r2SCAN gives Sn₂VSc (Pmn2₁) (spins alternating (001) planes) (remark: doubtful: it includes the strain energy of another functional's geometry) a ΔE with respect to the FM-initialized state of -26.68 meV per V atom. vdW-DF-cx predicts that SbVS₄ (P6₃/mmc) (spins alternating (0001) planes) (remark: doubtful: it includes the strain energy of another functional's geometry) has a ΔE with respect to the FM-initialized state of 2.00 meV per V atom. PBE gives V₂YLaO₆ (P3̄m1) (no spin) (remark: doubtful: it includes the strain energy of another functional's geometry) a ΔE with respect to the FM-initialized state of 407.3 meV per V atom. r²SCAN+rVV10 gives V₃S₄ (C2/m) (spins alternating (010) planes) (remark: doubtful: it includes the strain energy of another functional's geometry) a ΔE with respect to the FM-initialized state of -62.35 meV per V atom. r2SCAN gives NbVSe₄ (P2₁/c) (no spin) (remark: doubtful: it includes the strain energy of another functional's geometry) a ΔE with respect to the FM-initialized state of 464.9 meV per V atom. PBE predicts that SnGaV₆ (Pm3̄) (spins alternating (111) planes) (remark: doubtful: it includes the strain energy of another functional's geometry) has a ΔE with respect to the FM-initialized state of 1.82 meV per V atom. rSCAN gives V₂HfO₆ (C222) (spins alternating (110) planes) (remark: doubtful: it includes the strain energy of another functional's geometry) a ΔE with respect to the FM-initialized state of 139.9 meV per V atom. PBE predicts that V₃NbO₈ (Cm) (no spin) (remark: doubtful: it includes the strain energy of another functional's geometry) has a ΔE with respect to the FM-initialized state of 86.19 meV per V atom. PBE gives PbVO3 (P4mm) (spins alternating (001) planes) (remark: doubtful: it includes the strain energy of another functional's geometry) a ΔE with respect to the FM-initialized state of 8.36 meV per V atom.